Simulation summary

Calculations on Al(CH$_{3}$CH(CH$_{2}$)CH$_{3}$)2* + Ta(CH$_{3}$)$_{3}$Cl$_{2}$* → Al(CH$_{3}$CH(CH$_{2}$)CH$_{3}$)2Cl* + Ta(CH$_{3}$)$_{3}$Cl* on the Al-terminated Al$_{3}$Ta(110) surface with harmonic transition-state theory on optB88-vdW//rev-vdW-DF2 (remark: the same calculation in rev-vdW-DF2 missed its lab check on barriers; a pose with a barely broken bond is lower; further bonds break past the saddle) yield a log10 of the backward rate constant in s⁻¹ (300 °C, per site at unit coverages) of -0.9. Calculations on SiH$_{2}$F* → SiH$_{2}$* + F* on the Si-terminated (10$\bar{1}$1) surface of hexagonal MoSi$_{2}$ with harmonic transition-state theory on r²SCAN+rVV10//rev-vdW-DF2 (remark: the same calculation in rev-vdW-DF2 missed its lab check on barriers; the surface itself rearranges; further bonds break past the saddle) yield a log10 of the backward rate constant in s⁻¹ (300 °C, per site at unit coverages) of 9.7. Calculations on H$_{2}$O$_{2}$* → OOH* + H* on W(110) with harmonic transition-state theory on optB88-vdW//rev-vdW-DF2 (remark: the same calculation in rev-vdW-DF2 missed its lab check on barriers; probably too high; only an estimate, as no saddle converged; a reactant or product has no intact minimum) yield a log10 of the backward rate constant in s⁻¹ (300 °C, per site at unit coverages) of 10.9. Calculations on SiHOCH(CH$_{2}$N(CH$_{3}$)$_{2}$)(CH$_{3}$)* dissociation to SiH* + dmap* over NiSi(111) (Ni/Si termination) (dmap: 1-dimethylamino-2-propoxide) with harmonic transition-state theory on rev-vdW-DF2 (remark: this method missed its lab check on barriers; the saddle has no imaginary mode on a rigid slab; the barrier may be too low, as DFT didn't follow the whole path) yield a log10 of the backward rate constant in s⁻¹ (300 °C, per site at unit coverages) of 3.5. With harmonic transition-state theory on rev-vdW-DF2, we obtain for the reaction Mo(NH2)(OH)* + H* → Mo(NH2)* + H2O* on Mo/N-terminated β-Mo2N(001) (remark: this method missed its lab check on barriers; a much lower path may exist) a log10 of the backward rate constant in s⁻¹ (300 °C, per site at unit coverages) of 8.2. Calculations on Al(CH$_{3}$)Br$_{2}$* dissociation into AlBr$_{2}$* and CH$_{3}$* on Mo(110) with harmonic transition-state theory on RPBE//rev-vdW-DF2 (remark: a lower path, on which other bonds change too, may exist; only an estimate, as no saddle converged; a reactant or product has no intact minimum) yield a log10 of the backward rate constant in s⁻¹ (300 °C, per site at unit coverages) of -5.8. Calculations on the elementary step *WO → *W + *O on the Si-terminated tetragonal WSi$_{2}$(112) surface with harmonic transition-state theory on RPBE//rev-vdW-DF2 (remark: the surface itself rearranges; the saddle has no imaginary mode on a rigid slab; a much lower path may exist) yield a log10 of the backward rate constant in s⁻¹ (300 °C, per site at unit coverages) of 5.5. With harmonic transition-state theory on RPBE//rev-vdW-DF2, we obtain for the reaction Ru(acac)2(CO)2* → Ru(CH3C(O)CHC(CH2)O)(acac)(CO)2* + H* on Ru(0001) (acac: acetylacetonate) a log10 of the backward rate constant in s⁻¹ (300 °C, per site at unit coverages) of 5.4 and a log10 of the reaction probability per collision from the gas (300 °C) of -12.4. Calculations on the dissociation of adsorbed AlHCl into adsorbed AlH and Cl on the Al/Rh-terminated RhAl(110) surface with harmonic transition-state theory on RPBE//rev-vdW-DF2 yield a log10 of the backward rate constant in s⁻¹ (300 °C, per site at unit coverages) of 12.0. With harmonic transition-state theory on r²SCAN+rVV10//rev-vdW-DF2, we obtain for the reaction Mo(Cp)* + H* → Mo* + CpH* on Si-terminated Mo3Si(110) (remark: the same calculation in rev-vdW-DF2 missed its lab check on barriers; only an estimate, as no saddle converged) a log10 of the backward rate constant in s⁻¹ (300 °C, per site at unit coverages) of 5.3. Calculations on NH$_{3}$* + F* → NH$_{2}$* + HF* on Al-terminated Al$_{3}$Ti(110) with harmonic transition-state theory on rev-vdW-DF2 (remark: this method missed its lab check on barriers) yield a log10 of the backward rate constant in s⁻¹ (300 °C, per site at unit coverages) of 7.9. With harmonic transition-state theory on optB88-vdW//rev-vdW-DF2, we obtain for SiI$_{3}$N(CH$_{3}$)$_{2}$* dissociation to N(CH$_{3}$)$_{2}$* and SiI$_{3}$* on the silicon-terminated (021) surface of C49-phase TiSi$_{2}$ (a < c < b setting) (remark: the same calculation in rev-vdW-DF2 missed its lab check on barriers; the surface itself rearranges; an adsorbate has partly split; only an estimate, as no saddle converged) a log10 of the backward rate constant in s⁻¹ (300 °C, per site at unit coverages) of -7.5. With harmonic transition-state theory on RPBE//rev-vdW-DF2, we obtain for SiI$_{3}$N(C(CH$_{3}$)(NCH(CH$_{3}$)$_{2}$))(CH(CH$_{3}$)$_{2}$)* dissociation on Si-terminated NiSi$_{2}$(111) (forming SiI$_{2}$N(C(CH$_{3}$)(NCH(CH$_{3}$)$_{2}$))(CH(CH$_{3}$)$_{2}$)* + I*) (remark: the barrier may be too low, as DFT didn't follow the whole path) a log10 of the backward rate constant in s⁻¹ (300 °C, per site at unit coverages) of 3.5 and a log10 of the reaction probability per collision from the gas (300 °C) of -19.2. With harmonic transition-state theory on r²SCAN+rVV10//rev-vdW-DF2, we obtain for the surface reaction SiHI* → SiI* + H* on the Si-terminated IrSi(011) surface (axes b < a < c) (remark: the same calculation in rev-vdW-DF2 missed its lab check on barriers; an adsorbate has partly split; the saddle has no imaginary mode on a rigid slab) a log10 of the backward rate constant in s⁻¹ (300 °C, per site at unit coverages) of 9.3. With harmonic transition-state theory on RPBE//rev-vdW-DF2, we obtain for the dissociation of SiCl$_{3}$N(C(CH$_{3}$)(NCH$_{3}$))(CH$_{3}$)* into Me-amd* and SiCl$_{3}$* on the Ni-terminated δ-Ni$_{2}$Si(100) surface (axes b < a < c) (Me-amd: N,N'-dimethylacetamidinate) (remark: DFT didn't follow the whole path; further bonds break past the saddle) a log10 of the backward rate constant in s⁻¹ (300 °C, per site at unit coverages) of -4.0 and a log10 of the reaction probability per collision from the gas (300 °C) of -15.5. With harmonic transition-state theory on RPBE//rev-vdW-DF2, we obtain for SiHCl$_{3}$* → SiHCl$_{2}$* + Cl* on the Si-terminated NbSi$_{2}$(10$\bar{1}$2) surface (remark: the path may rise further; only an estimate, as no saddle converged) a log10 of the backward rate constant in s⁻¹ (300 °C, per site at unit coverages) of 4.7 and a log10 of the reaction probability per collision from the gas (300 °C) of -8.5. Calculations on the elementary step Rh(cyclo[CCHCHCHCH])(CO)$_{2}$(ads) → Rh(CO)$_{2}$(ads) + cyclo[CCHCHCHCH](ads) on the Rh(111) surface with harmonic transition-state theory on rev-vdW-DF2 (remark: this method missed its lab check on barriers; the saddle has no imaginary mode on a rigid slab) yield a log10 of the backward rate constant in s⁻¹ (300 °C, per site at unit coverages) of 12.4. With harmonic transition-state theory on optB88-vdW//rev-vdW-DF2, we obtain for the reaction of adsorbed TiI4 with adsorbed AlCl2 to give adsorbed AlCl2I and adsorbed TiI3 on Al-terminated γ-TiAl(110) (remark: the same calculation in rev-vdW-DF2 missed its lab check on barriers; DFT didn't follow the whole path) a log10 of the backward rate constant in s⁻¹ (300 °C, per site at unit coverages) of 0.1. Calculations on the reaction CHC* → CH* + C* on Al/Sc-terminated Al3Sc(111) precovered with 13.8 N per nm² (supercell area of 1.16 nm²) with harmonic transition-state theory on rev-vdW-DF2 (remark: this method missed its lab check on clean surfaces' barriers; the surface itself rearranges; the layer rearranges into a higher form than its reference, and a lower one may exist; an adsorbed state may be short-lived; an adsorbed atom has sunk below the surface; the layer has a lower arrangement that the search missed; the barrier may be too high, as the path starts above the reactants' lowest state; counts from the reactant's rearranged layer; the top may be too high, as its layer is in a higher form than the reactant's; the layer is metastable) yield a log10 of the backward rate constant in s⁻¹ (300 °C, per site at unit coverages) of -6.2. With harmonic transition-state theory on RPBE//rev-vdW-DF2, we obtain for the dissociation of adsorbed CH$_{3}$CH(CH$_{3}$)NC(CH$_{3}$)NC(CH$_{3}$)CH$_{3}$ into adsorbed CH$_{3}$CH(CH$_{3}$)NC(CH$_{3}$)NC(CH$_{2}$)CH$_{3}$ and H on the Al/Ni-terminated NiAl(110) surface a log10 of the backward rate constant in s⁻¹ (300 °C, per site at unit coverages) of 5.1 and a log10 of the reaction probability per collision from the gas (300 °C) of -17.7. With harmonic transition-state theory on rev-vdW-DF2, we obtain for the surface reaction HCOOH(ads) + F(ads) → HCOO(ads) + HF(ads) on Ir(211) (remark: this method missed its lab check on barriers; a lower minimum than the products' lies just after the saddle; the saddle is mainly another motion than the bond's breaking) a log10 of the backward rate constant in s⁻¹ (300 °C, per site at unit coverages) of 8.2. With harmonic transition-state theory on optB88-vdW//rev-vdW-DF2, we obtain for the surface step RuO$_{2}$(ads) → RuO(ads) + O(ads) on CsCl-structured RuSi(110) with mixed Ru/Si termination (remark: the same calculation in rev-vdW-DF2 missed its lab check on barriers; the barrier may be too low, as DFT didn't follow the whole path; the barrier may be far too high, as the path may not begin at the reactant's lowest pose) a log10 of the backward rate constant in s⁻¹ (300 °C, per site at unit coverages) of 5.6 and a log10 of the reaction probability per collision from the gas (300 °C) of 0.0. Calculations on C$_{2}$H$_{2}$(ads) → CHC(ads) + H(ads) on θ-CuAl$_{2}$(001) (Al termination, O precoverage 13.7 nm⁻²) (supercell area of 1.46 nm²) with harmonic transition-state theory on r²SCAN+rVV10//rev-vdW-DF2 (remark: the same calculation in rev-vdW-DF2 missed its lab check on clean surfaces' barriers; the surface itself rearranges; the layer rearranges into a lower form than its reference; the layer has a lower arrangement that the search missed; counts from the reactant's rearranged layer; may include a further rebuilding of the surface) yield a log10 of the backward rate constant in s⁻¹ (300 °C, per site at unit coverages) of -4.5. Calculations on O$_{3}$* → O$_{2}$* + O* on Ni(111) with harmonic transition-state theory on rev-vdW-DF2 (remark: this method missed its lab check on barriers; it probably has a faster way to split; no saddle, as the path falls straight to the products) yield a log10 of the backward rate constant in s⁻¹ (300 °C, per site at unit coverages) of -12.6 and a log10 of the reaction probability per collision from the gas (300 °C) of 0.0.